Computed values

| Crystal | Symmetry | System | Method | Remark | Result |
|---|---|---|---|---|---|
| amorphous HfO2 surface bearing 6.7 OH groups per nm² | - | tetrakis(dimethylamido)hafnium adsorbed on a full inhibitor layer of ethanethiol (bound by EtSH + OH* → C2H5S* + H2O; 3.3 per nm²), 1.19 nm² cell | r²SCAN+rVV10 | one patch of a glass that a learned potential made | shortest distance from the molecule's Hf to an inhibitor's S 3.01 Å; precursor Hf height above the top non-hydrogen atom of the undisturbed layer 1.9 Å; net Bader charge of the adsorbed molecule -0.03 e |
| the gas-phase reaction AsH2(iPr) → AsH3 + propene | - | - | PBE0-D3(BJ) | not checked against measurements | HTS − H_reactants at 298 K, single step 243.7 kJ/mol; STS − S_reactants at 298 K and 1 bar, single step 4 J/(mol K) |
| one Ag atom on free-standing monolayer 1H-MoSe2 with one Mo vacancy | - | where it lands | r²SCAN+rVV10 | this method missed its lab check | perpendicular distance from the mid-plane of the sheet 0.04 Å |
| the gas-phase dissociation IrCl(OH)⁺ → Ir(OH)⁺ + Cl | - | - | ωB97M-V//ωB97X-D3(BJ) | not checked against measurements; a ground state's spin is unsure; spin-contaminated | dissociation energy D_0 3.23 eV |
| AlSb | F-43m | glide on (001) with slip vector 1/2[110], between atomic planes 1.54 Å apart | LDA on r²SCAN geometries | not checked against measurements | unstable stacking energy, atoms relaxed only perpendicular to the fault plane 1516 mJ/m² |
| the reaction Ti(CH3C(CH2)CH3)F3* → TiF3* + CH3C(CH2)CH3* on Al-terminated Al3Ti(110) | - | - | RPBE//rev-vdW-DF2 | this method puts whole depositions too far uphill | ΔEr (each adsorbed species calculated separately) 0.06 eV |
| V_O in amorphous In-Ga-Zn-O (In:Ga:Zn = 2:1:3 at. ratio) | - | 162-atom sample no. 3, Fermi level at the conduction band minimum, against ½O2 | HSE06 (relaxed in HSE06) | a learned potential made the glass; not checked against measurements; a lower path may be missing | formation energy of the most stable site plus percolation barrier for migration, charge +2 2.90 eV |
| perovskite SrTiO3 with 1 Y for Ti and 1 Nb for Ti in 8 formula units | - | lowest arrangement found, stress-free, space group P1, pseudocubic axes a ≤ b ≤ c | PBEsol on r²SCAN+rVV10 geometries | not checked against measurements | average Born effective charge of Nb along the a axis 6.34 e; average Born effective charge of Nb along the b axis 7.31 e; mean Born effective charge Z*cc of Nb 7.26 e; average Born effective charge of Y along the a axis 4.68 e; average Born effective charge of Y along the b axis 4.83 e; mean Born effective charge Z*cc of Y 4.84 e |